low-cristobalite SiO$_{2}$ (101) facet terminated by single silanols at 4.9/nm², O atom (in C4H10AlO4; bonded to C and Al; accepting an H bond from O) of the adsorbed product of the step O-AlMe(OiPr)* + O3 → O-Al(OiPr)(OOOMe)* (earlier: AlMe2(OiPr) monomer binds at O-H and loses Me as CH4), at a coverage of 0.61/nm² by r2SCAN+rVV10 (remark: the product may have lower forms) => bond length O-C 1.44 Å, bond length O-Al 1.72 Å, hydrogen-bond length from H to its acceptor (accepted from O) 1.58 Å, height above the adsorbate-free surface's top heavy atom 1.3 Å